Calculated properties

When GaFe₉Zn₂O₁₆ [Pm, No. 6] is calculated with r2SCAN+U, the theoretical least direct gap is 0.59 eV.